| compound | space group | case | method | remark | substitution energy [eV] |
|---|---|---|---|---|---|
| Mg2SiO4 | Cmc21 | Mo substituting for Si, 1 in 6 | HSE06 | - | 3.24 |
| Al5PdZr | P4/mmm, #123 | substitutional Ni impurity at the Pd site, substitution level 1/4 | PBEsol | - | 0.29 |
| Zn3AgBa2 | Fmmm, #69 | substitutional Au impurity at the Ag site, substitution level 1/4 | PET-MAD-S 1.6 (machine-learned potential) | - | -0.94 |
| GaCr2Ti2S8 | Imm2, #44 | substitutional P impurity at the S site (next to 2 Cr, 1 Ga and 1 Ti), substitution level 1/16 | r2SCAN | - | 1.49 |
| AlPdLu | P31m, #157 | substitutional Ag impurity at the Pd site (6-fold site), substitution level 1/9 | PBEsol | - | 1.49 |
| Y2GaTe | C2/c | Si substituting for Ga, 1 in 10 | r2SCAN+SOC | doubtful: it includes the strain energy of another functional's geometry | -0.29 |
| MgCaBa | C2/m, #12 | substitutional Na impurity at the Ca site, substitution level 1/12 | PBEsol | - | 0.12 |
| Al4PtCo3 | P4/mmm, #123 | substitutional Si impurity at the Al site, substitution level 1/16 | SevenNet-0 (machine-learned potential) | doubtful: it relaxed to a cell whose proportions differ from the given one's by over 8% | 0.26 |